[HSE] HfNF (No. 166): computed Eg (direct) = 3.64 eV, computed electronic band gap Eg with SOC included = 3.63 eV, density = 10.12 g/cc, energy above the lowest-energy combination of other phases = 62 meV per atom
[r²SCAN] intermetallic ZrMoMn (No. 74), (013)-oriented surface: workfunction = 4.1 eV